Computed values

rhombohedral Rh3ScSi7 in R-3c, rhombohedral, As at the Si position (8-fold site), 1 in 28 by r²SCAN+D3(BJ) (remark: doubtful: it includes the strain energy of another functional's geometry) → substitutional energy 1.08 eV
tetragonal AlPdRhZr in I-4m2, tetragonal, neutral vacancy on the Zr sublattice, 32-atom cell by DFT-PBEsol (remark: doubtful: the average over energy may be far from the value at the Fermi level itself, and can even change the other way) → near-Fermi-level density of states (DOS, window half-width ≈ 0.4 eV) 0.450 states/eV per atom
Sr2PtZn7 in C222, Al substituting for Zn (site 4 of 5), 1 in 21 by DFT-r2SCAN → near-Fermi-level density of states (DOS, window half-width ≈ 0.4 eV) 0.428 states/eV per atom
trigonal Ni3Co4Ir in P3m1, trigonal by DFT-r2SCAN → vt (polycrystal) 3.100 km s⁻¹, Debye temperature ΘD from the average sound velocity 458.6 K